A surface Hf atom (bonded to 6 O and N, and to F of the adsorbate; 1.4 Å below the adsorbate-free surface's top heavy atom) beside reacted XeF2 (split into Xe (with no bond to the surface) and 2 × F (on Hf)) on aminated monoclinic HfO2(001), with 3.8 bridging NH2 and 3.8 bridging OH per nm² (coverage 0.95 per nm²) was studied in r²SCAN+rVV10 (remark: the surface is metastable, as it has a lower form; other products may be lower), where its min. Hf-O bond distance equals 2.05 Å, its max. Hf-O bond distance equals 2.41 Å, its length of the Hf–N bond equals 2.40 Å and its d(Hf–F_ads) equals 2.01 Å.